DFT results

ZrCl4 on chlorinated rutile TiO2(110) (2.6 terminal Cl and 2.6 bridging Cl per nm²), molecularly adsorbed at 0.87 per nm² by r2SCAN+rVV10 → d_min(Zr_ads-Cl_surf) 2.69 angstrom, d_min(Cl_ads-Ti_surf) 2.51 angstrom, maximum adsorption-induced Zr–Cl bond length change 0.221 angstrom